First-principles data

According to optB88-vdW//rev-vdW-DF2, the reaction Ru(CH3)Cp(CO)2* → Ru(cyclo[CCHCHCHCH])(CH3)(CO)2* + H* on Ru(0001) (remark: the same calculation in rev-vdW-DF2 missed its lab check; it probably has a faster way to split) has an E_TS − E_IS, with the adsorbed reactant as initial state of 0.30 eV and a transition-state energy relative to the gas-phase reactant of -2.34 eV. According to rev-vdW-DF2, the reaction Rh(hfac)(CO)2* → Rh(hfac)(CO)* + CO* on Rh(211) (hfac: hexafluoroacetylacetonate) (remark: this method missed its lab check) has an E_TS − E_IS, with the adsorbed reactant as initial state of 0.12 eV and a transition-state energy relative to the gas-phase reactant of -3.77 eV. According to RPBE//rev-vdW-DF2, the reaction MoCpN* → Mo(Cp)* + N* on Mo(110) has an E_TS − E_IS, with the adsorbed reactant as initial state of 0.93 eV. At the r2SCAN+rVV10//rev-vdW-DF2 level, the dissociation of adsorbed PF into adsorbed F and P on the Ni-terminated δ-Ni2Si(100) surface (lattice parameters b < a < c) (remark: the same calculation in rev-vdW-DF2 missed its lab check) shows an E_TS − E_IS, with the adsorbed reactant as initial state of 0.70 eV.